Computed values

compound, space group, case, functional, remark, result
ditungsten nitride, I41/amd, "freestanding [100]-oriented nanowire, 0.46 nm in diameter,, longitudinal transport at 300 K, one 6-atom W4N2 unit per period", PBEsol on rescaled r2SCAN geometries, "not checked against measurements; very sensitive to the Fermi level; run without spin, though it may be magnetic", "ballistic conductance 1.79 G₀; ballistic electrical conductance divided by cross-section area 0.829 ×10¹⁵ S/m²; (G_bal/A)/(G_bal/A)_bulk 0.904; bulk-normalized conductivity (CRTA, same τ as bulk) 1.03"
Nb3Al, Pm-3n, "free-standing 0.58 nm diameter [110] nanowire, 11 atoms per repeat, as Al3Nb8, 300 K, current along the wire", PBEsol on rescaled r2SCAN geometries, not checked against measurements; partly reconstructed from the ideal cut; functionals differ widely on its moments; very sensitive to the Fermi level, "ballistic conductance 1.34 G₀; ballistic electrical conductance divided by cross-section area 0.400 ×10¹⁵ S/m²; (G_bal/A)/(G_bal/A)_bulk 0.403; bulk-normalized conductivity (CRTA, same τ as bulk) 0.213; majority-spin fraction of the ballistic conductance 52 %"
AlSc, Pm-3m, "freestanding [100]-oriented nanowire, 1.08 nm in diameter,, longitudinal transport at 300 K, one 16-atom Al8Sc8 unit per period", r²SCAN, "not checked against measurements; magnetic here, unlike the bulk, perhaps spuriously; functionals differ widely on its moments; its moments gain little, and may vanish with more k-points", ballistic-limit conductance (chemical potential shift Δμ = -0.2 eV) 9.53 G₀; ballistic-limit conductance (chemical potential shift Δμ = -0.1 eV) 8.02 G₀; ballistic-limit conductance (chemical potential shift Δμ = +0.1 eV) 7.23 G₀; ballistic-limit conductance (chemical potential shift Δμ = +0.2 eV) 6.61 G₀
tantalum nitride, Fm-3m, "freestanding [110]-oriented nanowire, 1.02 nm in diameter,, longitudinal transport at 300 K, one 24-atom Ta12N12 unit per period", r²SCAN, "not checked against measurements; magnetic here, unlike the bulk, perhaps spuriously; another spin state competes", ballistic-limit conductance (chemical potential shift Δμ = -0.2 eV) 4.74 G₀; ballistic-limit conductance (chemical potential shift Δμ = -0.1 eV) 4.86 G₀; ballistic-limit conductance (chemical potential shift Δμ = +0.1 eV) 4.38 G₀; ballistic-limit conductance (chemical potential shift Δμ = +0.2 eV) 5.78 G₀
AlCu3, Pmmn, "freestanding [100]-oriented nanowire, 0.76 nm in diameter,, stoichiometry Al4Cu12, 16 atoms per cell along the wire, b longer than a, T = 300 K, current ∥ wire axis", PBEsol on rescaled r2SCAN geometries, not checked against measurements, ballistic-limit conductance (chemical potential shift Δμ = -0.2 eV) 8.22 G₀; ballistic-limit conductance (chemical potential shift Δμ = -0.1 eV) 6.09 G₀; ballistic-limit conductance (chemical potential shift Δμ = +0.1 eV) 6.42 G₀; ballistic-limit conductance (chemical potential shift Δμ = +0.2 eV) 6.03 G₀
Ru2Si, Pnma, "free-standing 0.61 nm diameter [010] nanowire, 9 atoms per repeat, as Ru6Si3, 300 K, current along the wire", RPBE on rescaled r2SCAN geometries, not checked against measurements, "ballistic conductance 2.98 G₀; ballistic electrical conductance divided by cross-section area 0.774 ×10¹⁵ S/m²; (G_bal/A)/(G_bal/A)_bulk 1.05; bulk-normalized conductivity (CRTA, same τ as bulk) 1.01; majority-spin fraction of the ballistic conductance 56 %"